r²SCAN with spin–orbit coupling gives BiPtO3 [P2_1/m] a r2SCAN gap with SOC of 0.95 eV.

DFT-r2SCAN predicts that UO(P2O7) [C2/m] has a r2SCAN band gap without spin-orbit coupling of 1.56 eV.

r²SCAN+rVV10 gives In2TiTa2Se6 [C2/m] a principal component of the electric field gradient at the indium site of -18.2 ×10²¹ V/m², an In-site field-gradient asymmetry parameter of 0.59, an In quadrupolar coupling magnitude of 339 MHz, a highest nuclear quadrupole resonance frequency of indium of 54.9 MHz, a principal component of the electric field gradient at the titanium site of 1.83 ×10²¹ V/m² and a Ti-site field-gradient asymmetry parameter of 0.86.

DFT-r2SCAN predicts that GaCrS3 [Pnma] has an atomic volume of 20.8 Å^3/atom.

r²SCAN+U shifted to the HSE06 gap gives Co2Fe3Cr(PO4)6 [R3] a refractive index extrapolated to infinite wavelength of 2.53, an ion-clamped dielectric constant of 6.38, a real part of the complex refractive index at 589 nm of 1.35, a zero-frequency electronic birefringence Δn(0) of 0.445, a birefringence Δn at 589 nm of 0.301 and a direct absorption onset at α = 1 μm⁻¹ of 0.89 eV.

DFT-r2SCAN predicts that W4Pt5Cu [P4/mmm] has a real part of the relative permittivity at 633 nm of -1.1 and an optical dielectric constant (imaginary part, 633 nm) of 27.

DFT-r2SCAN predicts that ThPt4Ge12 [Im-3] has a real part of the relative permittivity at 633 nm of 6.0 and an optical dielectric constant (imaginary part, 633 nm) of 24.

r²SCAN+rVV10 predicts that Ni5SiTe2 [I4/mmm] has a density of states at the Fermi level of 0.50 per eV per atom.